{"compound": "ZnCaMgO3", "space_group": "P3m1", "system": "neutral Zn monovacancy (V_Zn), 24-atom supercell", "method": "DFT-PBEsol", "total magnetic moment per cell [μ_B]": 2, "max. atomic spin moment m_s [μ_B]": 0.372}
{"compound": "cubic WO3", "system": "neutral interstitial W (W_i), 32-atom supercell", "method": "DFT-PBEsol", "remark": "doubtful: the moment doesn't fit the electron count, so bands are partly filled on this k-mesh", "total magnetic moment per cell [μ_B]": 3.027, "max. atomic spin moment m_s [μ_B]": 1.737}
{"compound": "MoVSeTe3", "space_group": "P3m1", "system": "neutral Mo-on-Te antisite (site 3 of 3), 24-atom cell", "method": "DFT (LDA)", "remark": "doubtful", "total magnetic moment per cell [μ_B]": 3.149}
{"compound": "Al3Tl3P3SbAs2", "space_group": "P31m", "system": "neutral As monovacancy (V_As), 36-atom supercell", "method": "DFT-PBEsol", "remark": "doubtful", "total magnetic moment per cell [μ_B]": 0.248, "max. atomic spin moment m_s [μ_B]": 0.009}
{"compound": "Si6Ge5Sn", "space_group": "P3m1", "system": "Mn on the Si site (Mn_Si) (site 4 of 6), substitution level 1/18", "method": "DFT-PBEsol", "total magnetic moment per cell [μ_B]": 3, "max. atomic spin moment m_s [μ_B]": 3.011}
{"compound": "Zn3HgS4", "space_group": "P-4m2", "system": "Sb on the Hg site (Sb_Hg), at a (001) biaxial strain of +1.2% (ordered structure's axes), site fraction 1/4", "method": "DFT (LDA)", "remark": "doubtful: the moment doesn't fit the electron count, so bands are partly filled on this k-mesh", "total magnetic moment per cell [μ_B]": 0.745, "max. atomic spin moment m_s [μ_B]": 0.326}
{"compound": "AlIn3P3Sb", "space_group": "Amm2", "system": "neutral Al monovacancy (V_Al), 32-atom supercell", "method": "DFT-PBE", "total magnetic moment per cell [μ_B]": 0.938, "max. atomic spin moment m_s [μ_B]": 0.070}
{"compound": "Zr3Si3N8", "space_group": "R3", "system": "S on the N site (S_N) (next to 3 Zr), 6.25% S doping", "method": "DFT-PBE", "remark": "doubtful: the moment doesn't fit the electron count, so bands are partly filled on this k-mesh", "total magnetic moment per cell [μ_B]": 0.676, "max. atomic spin moment m_s [μ_B]": 0.083}
{"compound": "AlIn6P3Sb4", "space_group": "Cm", "system": "Ti on the In site (Ti_In) (site 4 of 6), substitution level 1/18", "method": "DFT-PBEsol", "total magnetic moment per cell [μ_B]": 1.009, "max. atomic spin moment m_s [μ_B]": 0.607}
{"compound": "Cd3Se2Te", "space_group": "P3m1", "system": "Sb on the Se site (Sb_Se) (site 1 of 4), 25% Sb doping", "method": "rSCAN", "remark": "doubtful", "total magnetic moment per cell [μ_B]": 0.308, "max. atomic spin moment m_s [μ_B]": 0.107}
{"compound": "Ruddlesden–Popper Zr2Ba3O7", "system": "neutral H in an interstitial position (H_i), 24-atom supercell", "method": "DFT (LDA)", "remark": "doubtful", "total magnetic moment per cell [μ_B]": 0.333, "max. atomic spin moment m_s [μ_B]": 0.115}
{"compound": "Al2GaScN4", "space_group": "Pmm2", "system": "Cd on the Al site (Cd_Al) (site 3 of 4), 25% Cd doping", "method": "mBJ", "remark": "doubtful", "total magnetic moment per cell [μ_B]": 0.419, "max. atomic spin moment m_s [μ_B]": 0.114}
{"compound": "wurtzite CdS", "system": "neutral Cd monovacancy (V_Cd), 36-atom supercell", "method": "DFT-PBE", "remark": "doubtful: the moment doesn't fit the electron count, so bands are partly filled on this k-mesh", "total magnetic moment per cell [μ_B]": 1.248, "max. atomic spin moment m_s [μ_B]": 0.155}
{"compound": "Ti3ZrHf4S16", "space_group": "P-3m1", "system": "neutral Li in an interstitial position (Li_i), 24-atom supercell", "method": "r2SCAN+D3(BJ)", "remark": "doubtful", "total magnetic moment per cell [μ_B]": 0.365, "max. atomic spin moment m_s [μ_B]": 0.070}
{"compound": "W2SSeTe2", "space_group": "P3m1", "system": "As on the S site (As_S), substitution level 1/4", "method": "rev-vdW-DF2", "remark": "doubtful: the moment doesn't fit the electron count, so bands are partly filled on this k-mesh", "total magnetic moment per cell [μ_B]": 0.553, "max. atomic spin moment m_s [μ_B]": 0.066}
{"compound": "MoW3O12", "space_group": "P4", "system": "As on the O site (As_O) (site 6 of 6), substitution level 1/24", "method": "DFT-PBEsol", "remark": "doubtful: the moment doesn't fit the electron count, so bands are partly filled on this k-mesh", "total magnetic moment per cell [μ_B]": 1.461, "max. atomic spin moment m_s [μ_B]": 0.687}
{"compound": "Al5GaP2Sb4", "space_group": "Cm", "system": "neutral Sb monovacancy (V_Sb) (site 2 of 4), 36-atom supercell", "method": "DFT-PBEsol", "remark": "doubtful", "total magnetic moment per cell [μ_B]": 0.239, "max. atomic spin moment m_s [μ_B]": 0.015}
{"compound": "Al3PAsSb", "space_group": "P3m1", "system": "Se on the P site (Se_P), substitution level 1/4", "method": "PBE0", "remark": "doubtful", "total magnetic moment per cell [μ_B]": 0.000, "max. atomic spin moment m_s [μ_B]": 0.000}
{"compound": "GeSi5N8", "space_group": "Pm", "system": "O substituting for N (site 3 of 8), 1 in 16", "method": "PBE+D3", "remark": "doubtful", "total magnetic moment per cell [μ_B]": 0.500, "max. atomic spin moment m_s [μ_B]": 0.071}
{"compound": "In5N2As3", "space_group": "Cm", "system": "Fe on the In site (Fe_In) (site 2 of 5), substitution level 1/15", "method": "HSEsol", "total magnetic moment per cell [μ_B]": 4.386, "max. atomic spin moment m_s [μ_B]": 3.682}
{"compound": "SnPb2I6", "space_group": "P-3m1", "system": "neutral Cu in an interstitial position (Cu_i), 36-atom supercell", "method": "r2SCAN+rVV10", "remark": "doubtful: the moment doesn't fit the electron count, so bands are partly filled on this k-mesh", "total magnetic moment per cell [μ_B]": 0.654, "max. atomic spin moment m_s [μ_B]": 0.132}
{"compound": "CdMg4S5", "space_group": "R3m", "system": "I on the S site (I_S) (site 1 of 5), 6.67% I doping", "method": "DFT-r2SCAN", "remark": "doubtful: the moment doesn't fit the electron count, so bands are partly filled on this k-mesh", "total magnetic moment per cell [μ_B]": 0.556, "max. atomic spin moment m_s [μ_B]": 0.040}
{"compound": "V2Bi2O7Cl", "space_group": "P1", "system": "two widely spaced dopants", "method": "r2SCAN+rVV10", "total magnetic moment per cell [μ_B]": 2, "max. atomic spin moment m_s [μ_B]": 0.697}
{"compound": "AlGaO3", "system": "Zn on the Ga site (Zn_Ga) in a sheet, substitution level 1/7", "method": "AM05", "total magnetic moment per cell [μ_B]": 1, "max. atomic spin moment m_s [μ_B]": 0.139}
{"compound": "coloradoite (HgTe)", "system": "Bi on the Te site (Bi_Te), 6.25% Bi doping", "method": "DFT-PBE", "remark": "doubtful", "total magnetic moment per cell [μ_B]": 0.313, "max. atomic spin moment m_s [μ_B]": 0.034}
{"compound": "Ni2Pd", "space_group": "P-3m1", "system": "neutral O in an interstitial position (O_i), 27-atom supercell", "method": "DFT-PBE", "remark": "doubtful", "total magnetic moment per cell [μ_B]": 14.97}
{"compound": "ZnMg3O4", "space_group": "Pm-3m", "system": "Cu on the Mg site (Cu_Mg), substitution level 1/12", "method": "DFT-r2SCAN", "total magnetic moment per cell [μ_B]": 1, "max. atomic spin moment m_s [μ_B]": 0.687}
{"compound": "TaCrO4", "space_group": "Cmmm", "system": "Hf on the Ta site (Hf_Ta), -3% biaxial strain in the (001) plane ({001} in the parent tetragonal cell), 1/4 doping", "method": "DFT-PBE", "total magnetic moment per cell [μ_B]": 11, "max. atomic spin moment m_s [μ_B]": 2.617}
{"compound": "Cs6Cl5Br", "space_group": "Cmmm", "system": "neutral Cl monovacancy (V_Cl) (site 2 of 3), 24-atom supercell", "method": "PBE+D3(BJ)", "total magnetic moment per cell [μ_B]": 1.008, "max. atomic spin moment m_s [μ_B]": 0.012}
{"compound": "VTa3O10", "space_group": "Pm", "system": "N on the O site (N_O) (site 10 of 10), 10% N doping", "method": "DFT-PBEsol", "total magnetic moment per cell [μ_B]": 1, "max. atomic spin moment m_s [μ_B]": 0.660}
{"compound": "MgGeN2", "space_group": "R3m", "system": "C substituting for N (next to 3 Ge and 1 Mg), 1 in 14", "method": "DFT-PBEsol", "remark": "doubtful: the moment doesn't fit the electron count, so bands are partly filled on this k-mesh", "total magnetic moment per cell [μ_B]": 0.897, "max. atomic spin moment m_s [μ_B]": 0.101}
{"compound": "K4Cl3Br", "space_group": "R-3m", "system": "neutral Cl monovacancy (V_Cl) (site 2 of 2), +1% equibiaxial strain in (0001) ∥ cubic {111}, supercell size: 32 atoms", "method": "DFT-PBE", "remark": "doubtful", "total magnetic moment per cell [μ_B]": 0.987}